Calculated properties

TaNb$_2$MoAl$_{12}$ [#47] / MACE-MPA-0 (machine-learned potential) / bulk modulus 158 GPa
CaMgC$_2$N$_4$ [#12], Sr substitutional on Ca, site fraction 1/4 / MACE-MPA-0 (machine-learned potential) / substitution energy 0.40 eV